First-principles data

Ag9In2Ga (space group P4/mmm)
functional: DFT-r2SCAN
volume-specific absorption cross-section σ$_{abs}$/V of a small sphere in H₂O (400–700 nm): 23 μm²/μm³
volume-specific absorption cross-section σ$_{abs}$/V of a small sphere in H₂O (700–1350 nm): 1.5 μm²/μm³

YMg$_6$Al (space group Amm2)
functional: DFT-r2SCAN
volume-specific absorption cross-section σ$_{abs}$/V of a small sphere in H₂O (400–700 nm): 15 μm²/μm³
volume-specific absorption cross-section σ$_{abs}$/V of a small sphere in H₂O (700–1350 nm): 2.8 μm²/μm³